Calculated properties

According to MACE-MPA-0 (machine-learned potential), orthorhombic NbTaCr intermetallic (Imma) has a shear modulus (Hill average) of 61.17 GPa, a Young's modulus (Hill average) of 166.7 GPa, a Poisson's ratio (Hill average) of 0.362, a longitudinal speed of sound in a polycrystal of 5.069 km/s, a transverse speed of sound in a polycrystal of 2.354 km/s and an elastic Debye temperature of 311.1 K.

According to PET-MAD-S 1.6 (machine-learned potential), tetragonal beryllium silver tin selenide (BeAg2SnSe4) (I-4) has a shear modulus (Hill average) of 17.82 GPa, a Young's modulus (Hill average) of 47.97 GPa, an elastic constant C11 of 70.80 GPa, an elastic constant C12 of 46.05 GPa, an elastic constant C13 of 43.62 GPa and an elastic constant C33 of 60.74 GPa.

At the GGA-PBEsol level, tetragonal LiSr$_2$AsO (P4/mmm) shows a shear modulus (Hill average) of 43.95 GPa, a Young's modulus (Hill average) of 105.0 GPa, an elastic constant C11 of 131.2 GPa, an elastic constant C12 of 27.60 GPa, an elastic constant C13 of 27.34 GPa and an elastic constant C33 of 95.19 GPa.

According to MACE-MPA-0 (machine-learned potential), rhombohedral Ta$_6$Nb intermetallic (R$\bar{3}$) has a shear modulus (Hill average) of 31.11 GPa, a Young's modulus (Hill average) of 88.63 GPa, an elastic constant C11 of 234.7 GPa, an elastic constant C12 of 172.4 GPa, an elastic constant C13 of 177.1 GPa and an elastic constant C33 of 239.5 GPa.

According to MACE-MPA-0 (machine-learned potential), Zr4NiSi (I422) has a shear modulus (Hill average) of 49.17 GPa, a Young's modulus (Hill average) of 128.9 GPa, an elastic constant C11 of 171.4 GPa, an elastic constant C12 of 87.10 GPa, an elastic constant C13 of 86.91 GPa and an elastic constant C33 of 157.1 GPa.

At the r²SCAN level, tetragonal Co$_3$CuAl$_2$ intermetallic (P4mm) (remark: doubtful) shows a shear modulus (Hill average) of 73.96 GPa, a Young's modulus (Hill average) of 186.8 GPa, an elastic constant C11 of 170.1 GPa, an elastic constant C12 of 78.53 GPa, an elastic constant C13 of 139.0 GPa and an elastic constant C33 of 220.9 GPa.

According to GGA-PBEsol, SrAl4 (I4/mmm) has a shear modulus (Hill average) of 23.44 GPa, a Young's modulus (Hill average) of 61.92 GPa, an elastic constant C11 of 78.52 GPa, an elastic constant C12 of 48.62 GPa, an elastic constant C13 of 35.73 GPa and an elastic constant C33 of 126.5 GPa.

According to SevenNet-l3i5 (machine-learned potential), orthorhombic Ni$_5$ZnAl$_2$ intermetallic (Cmmm) has a shear modulus (Hill average) of 63.14 GPa, a Young's modulus (Hill average) of 169.7 GPa, a Poisson's ratio (Hill average) of 0.344, a longitudinal speed of sound in a polycrystal of 6.010 km/s, a transverse speed of sound in a polycrystal of 2.931 km/s and an elastic Debye temperature of 432.3 K.

At the GGA-PBEsol level, orthorhombic Cd$_2$HgSeTe$_2$ (Imm2) shows a shear modulus (Hill average) of 13.81 GPa, a Young's modulus (Hill average) of 37.53 GPa, a Poisson's ratio (Hill average) of 0.359, a longitudinal speed of sound in a polycrystal of 3.101 km/s, a transverse speed of sound in a polycrystal of 1.456 km/s and an elastic Debye temperature of 153.3 K.

According to PET-MAD-S 1.6 (machine-learned potential), tetragonal Zr$_2$Ru$_3$In intermetallic (P4/mmm) has a shear modulus (Hill average) of 78.06 GPa, a Young's modulus (Hill average) of 200.0 GPa, an elastic constant C11 of 315.9 GPa, an elastic constant C12 of 82.94 GPa, an elastic constant C13 of 67.22 GPa and an elastic constant C33 of 304.3 GPa.

At the r²SCAN level, Sn5SSeTe3 (Cm) shows a shear modulus (Hill average) of 18.61 GPa, a Young's modulus (Hill average) of 46.41 GPa, a Poisson's ratio (Hill average) of 0.247, a longitudinal speed of sound in a polycrystal of 3.048 km/s and a transverse speed of sound in a polycrystal of 1.768 km/s.

At the SevenNet-l3i5 (machine-learned potential) level, SrAuIn2Ge (I4mm) shows a shear modulus (Hill average) of 8.27 GPa, a Young's modulus (Hill average) of 23.52 GPa, an elastic constant C11 of 59.78 GPa, an elastic constant C12 of 40.12 GPa, an elastic constant C13 of 46.85 GPa and an elastic constant C33 of 77.60 GPa.